Calculated properties

At the r2SCAN+D3(BJ) level, ordered TiIrSi$_{0.5}$Ge$_{0.5}$ (Pmn2$_{1}$, #31) (remark: doubtful: it includes the strain energy of another functional's geometry) shows a ΔH$_{mix}$ relative to TiIrSi (Pnma) and TiIrGe (Pnma) of 2.388 meV atom⁻¹.